DFT results

the interface between NiSi2 and Si(110), with La segregated at the interface was studied in DFT-r2SCAN, where its specific interface energy γi equals 0.49 J m-2.
amorphous SiO2/largely crystalline HfO2 with an oxide layer of 50% Lu and 50% Y was studied in r2SCAN with HSE06's opening (remark: a learned potential made the glass), where its theoretical slab band-gap energy equals 4.936 eV.
Within DFT-r2SCAN, P in place of Ge at the interface of NiGe(010) on Ge(001) (1.55×10¹⁴ per cm²) (remark: the Fermi level reaches a band edge; a lone dopant may differ; an idealized interface; this method failed its lab check) is found to have a change in electron barrier height upon doping of -0.02 eV.
Within r2SCAN+rVV10, the orthorhombic LaYO3(100)/cubic RuAl(110) interface (remark: this method missed its lab check) is found to have an out-of-plane static εr of the film of 27.4.
Within HSE06 + SOC, the AlAs/AlGaAs (87.5% Al) heterojunction on a (001) GaAs substrate is found to have a conduction band offset of Al0.875Ga0.125As with respect to AlAs of 0.071 eV, a valence band offset of AlAs with respect to Al0.875Ga0.125As of -0.077 eV, a theoretical band gap of AlAs of 1.971 eV and a theoretical band gap of Al0.875Ga0.125As of 1.965 eV.
Within r2SCAN with HSE06 band edges, the interface between ErPt2 and diamond(110) (remark: this method failed its lab check; 4f levels left out) is found to have a φBn of 4.11 eV and a φBp of 1.19 eV.
Within a dielectric-dependent hybrid + SOC, the β-Ga2O3/β-Al0.25In0.25Ga1.5O3 heterojunction on a (010) β-Ga2O3 substrate is found to have a conduction band offset of β-Al0.25In0.25Ga1.5O3 with respect to β-Ga2O3 of 0.004 eV, a theoretical band gap of β-Ga2O3 of 5.041 eV and a theoretical band gap of β-Al0.25In0.25Ga1.5O3 of 5.016 eV.
Within r2SCAN+rVV10, Ti(0001) on LiTaO3(10−10) (lithium niobate structure) is found to have an interfacial separation of 1.17 angstrom.